r2SCAN+rVV10 predicts that an MFM capacitor of tetragonal (P4mm) PbZr0.5Ti0.5O3 (001) with its VN(001) top and bottom electrodes shorted (17 cation planes thick, ending in PbO, ordered alloy, rock-salt VN strained to fit the film, abrupt single-domain model, planes counted from the interface that the polarization points away from) (remark: not checked against measurements) has a density of states at the Fermi level in cation plane 13 of 8.4e-05 per eV per cation, a density of states at the Fermi level in cation plane 14 of 0.00056 per eV per cation, a density of states at the Fermi level in cation plane 15 of 0.0029 per eV per cation, a density of states at the Fermi level in cation plane 16 of 0.0061 per eV per cation and a density of states at the Fermi level in cation plane 17 of 0.069 per eV per cation.
HSE06 predicts that an O vacancy near the interface of SiO2 on strain-relaxed Si0.5Ge0.5(001) (0.1 Å into the Si0.5Ge0.5 from interface 1, total charge 0, reaction: Si-Si + H2 → Si-H + H-Si) (remark: one path at one site in one model; not checked against measurements) has a reverse barrier of 1.79 eV.
r2SCAN+rVV10 with HSE06 band edges predicts that Sn on the Se site in cristobalite-like GeSe2 (I-42d) (remark: such peaks were too low in GaN) has an emission peak if radiative (hole capture at charge -2) of 1.30 eV.
r²SCAN gives an O atom (bonded to 3 In and 1 Zn; 3.31 Å from the defect) at an O vacancy holding one H (charge +1; as H on metal; the missing O was bonded to 2 Ga and 1 Zn; nearest metals Ga at 1.8 Å, Zn at 1.9 Å, Ga at 2.8 Å, Ga at 3.2 Å and In at 3.5 Å) in a-InGaZnO (In:Ga:Zn = 10:1:1) (remark: not checked against measurements; a learned potential made the glass; without the cell's charged background, about 0.2 eV higher per unit of positive charge; with the core hole its sign may differ) an initial-state O 1s binding-energy shift (relative to its element's mean in the defect-free film) of 0.31 eV and an initial-state O 1s binding-energy shift (relative to the same atom without the defect) of -0.09 eV.
HSE06 on r2SCAN geometries gives an O atom (bonded to 3 Ga; 2.87 Å from the defect) at an O vacancy (charge +2; the missing O was bonded to 2 Ga and 1 Zn; nearest metals Zn at 2.1 Å, Ga at 2.4 Å, Ga at 2.6 Å, Ga at 2.9 Å and Ga at 3.2 Å) in amorphous Ga-Zn oxide (Ga:Zn = 5:1) (remark: such values missed their lab check; a learned potential made the glass) a quadrupole coupling C_Q of ¹⁷O of 6.62 MHz.
HSE06 on r2SCAN geometries predicts that Si (Fd-3m) doped with 0.781 at.% substitutional Ti (3.9×10²⁰ cm⁻³) (neutral dopants in a periodic supercell, undoped r2SCAN lattice parameters, without SOC) (remark: not checked against measurements) has a mean energy of the Ti d level in the conduction band (above the valence band edge) of 1.81 eV, a bottom of the Ti d level in the conduction band (above the valence band edge) of 1.20 eV, a top of the Ti d level in the conduction band (above the valence band edge) of 2.25 eV, a filling of the Ti d level in the conduction band of 0.0 % and a share on Ti of the Ti d level in the conduction band of 47 %.
LAK on r2SCAN geometries gives InGaZnO4 (R3m) with Se on 11.1% of the Ga sites (1.4×10²¹ cm⁻³) (crystal with Ga and Zn in separate layers, periodic array of neutral dopants, at the undoped r2SCAN lattice, site symmetry m, no spin-orbit coupling) (remark: not checked against measurements; another form is close in energy, and other methods may prefer it) a shift of the valence band edge on doping (aligned at the host's cores) of -0.010 eV, a spectral weight kept by the valence band edge of 81 %, a share of the valence band edge on Se of 0.5 %, a spin splitting of the valence band edge (minority minus majority) of 0.010 eV, a shift of the conduction band edge on doping (aligned at the host's cores) of 0.374 eV and a spectral weight kept by the conduction band edge of 78 %.
HSE06 predicts that Cu on the B site in c-BN (q = -1, S = 1/2, approximate Cs symmetry) has a net spin on all the B atoms of 0.01 electrons, a net spin on all the Cu atoms of 0.62 electrons and a net spin on all the N atoms of 0.37 electrons.
RPBE on r2SCAN geometries gives Ga diffusion via vacancies in AuAl2 (Fm-3m) (substitutional on the Al site, paired with V_Al) (remark: not checked against measurements; activation energies built on it missed their lab check) a migration barrier (in all three dimensions) of 0.87 eV and a top of the highest hop in which the guest moves (above the lowest guest-vacancy pair) of 0.62 eV.
ωB97M-V/C-PCM//B3LYP-D4 gives the aqueous reaction of H3PO4 plus H3O⁺ with Si(OH)3-OB(OH)2 (a cluster representing borosilicate glass) that breaks the Si-O bond (1 M pre-complexed etchant, +3 explicit H2O, associative route) (remark: this method missed its lab check; the change with temperature is unreliable) a log10 of the Eyring rate per bond in s⁻¹ (80 °C, 1 mol/L of preassociated etchant) of -0.8 and a log10 of the Eyring rate per bond in s⁻¹ (160 °C, 1 mol/L of preassociated etchant) of -0.6.
HSE06 on r2SCAN geometries gives a Zn atom (with a share of the trapped electrons; neighbours O at 1.86, 1.92 and 1.93 Å; nearest metal Zn at 2.81 Å; 3.41 Å from the defect) at an O vacancy (charge 0; the missing O was bonded to 4 Zn; nearest metals Zn at 1.6 Å, Zn at 1.7 Å, Zn at 1.8 Å, Zn at 2.0 Å and Zn at 3.4 Å) in amorphous In-Zn mixed oxide with a molar In-to-Zn ratio of 1:5 (remark: such values missed their lab check; a learned potential made the glass) a quadrupole coupling C_Q of ⁶⁷Zn of 55.3 MHz and a field-gradient asymmetry η of 0.25.
HSE06 gives F on the O site neighboring C on the Al site in α-Al2O3 (R-3c) (charge +1, spin 1/2, about C1 symmetry, nucleus: Al with 5 O at 1.83 to 2.13 Å and 1 F at 1.85 Å, 3.17 Å from the atom with the most spin) a quadrupole coupling eQVzz/h of ²⁷Al of -6.85 MHz, a field-gradient asymmetry η of 0.31, a net spin on the atom (in its Voronoi cell) of 0.007 electrons, a net s spin on the atom (in its PAW sphere) of 0.002 electrons, a net p spin on the atom (in its PAW sphere) of 0.003 electrons and a net d spin on the atom (in its PAW sphere) of 0.001 electrons.
PBEsol ΔSCF on r2SCAN+rVV10 geometries predicts that a C atom (bonded to 3 H and C) of intact adsorbed AlMe2(OiPr) on fluorinated monoclinic HfO2(-111) with a surface F density of 18.3 × 10¹⁴ cm⁻² (adsorbate coverage of 0.76 per nm²) (remark: its lab check passed, but had no case like this; the surface is metastable, as it has a lower form; a bond of the surface opens) has a core-level C 1s binding energy (from the vacuum level of the adsorbate-free surface, calibrated to one measured line) of 291.83 eV.
HISS predicts that an O vacancy binding two H atoms in amorphous In-Ga-O (In:Ga = 1:2) (remark: a learned potential made the glass; not checked against measurements; only 4 of 8 sites gave a value; a larger cell would probably lower r2SCAN's barrier at some sites) has a standard deviation over sites of the lowest single-hop barrier (charge 0, from two H on metals to one H on metal and a hydroxyl) of 0.29 eV and a standard deviation over sites of the lowest single-hop barrier (charge 0, from two H on metals to H2) of 0.58 eV.
r²SCAN predicts that a missing Zn atom neighboring a missing Zn atom in ZnSe (charge -2, atom: Se with 3 Zn at 2.38 to 2.41 Å, 2.3 Å from the defect) has a Bader charge of Se (ground state) of -0.75 e and a change in the Bader charge of Se (from the perfect crystal) of 0.05 e.
r²SCAN predicts that CaAu2 (Imma) (remark: not checked against measurements) has an electron-phonon coupling constant λ of 0.324, a transport electron-phonon coupling constant λ_tr (along a) of 0.313, a transport electron-phonon coupling constant λ_tr (along b) of 0.331, a transport electron-phonon coupling constant λ_tr (along c) of 0.314 and a logarithmic average phonon energy ω_log of 6.39 meV.